Computed values

| compound | symmetry | case | method | remark | result |
|---|---|---|---|---|---|
| triclinic NbV2O6 | P1 | - | GW (G₀W₀@r2SCAN) | - | calculated least direct gap 1.15 eV; calculated band gap with spin-orbit coupling 1.13 eV |
| InS | P-6m2 | holes | r2SCAN with spin–orbit coupling | - | Seebeck coefficient at 900 K (doping 1e+21 per cm³) 70 μV/K |
| rhombohedral Ba6RhPt2Au | R3 | 197Au Mössbauer spectrum | DFT (r2SCAN) | - | quadrupole splitting (Au) -0.77 mm/s; field gradient Vzz (Au) -7.26 ×10²¹ V/m²; field gradient's asymmetry (Au) 0.00 |
| monoclinic Ag2ZnIn2S5 | Cm | - | r2SCAN with spin–orbit coupling | The undoped crystal's own electrons and holes change the coefficient by 10 μV/K or more up to 10¹⁸ per cm³ at 600 K and up to 10¹⁹ at 900 K, and the second set's often at heavier doping and lower temperature too. Those values, of which some even have their sign reversed, hang on the gap, and on giving electrons and holes the same relaxation time. r2SCAN usually makes a gap too narrow. HSE06 gives these bands a gap of 1.25 eV | undoped Seebeck coefficient (third, 300 K) -980 μV/K |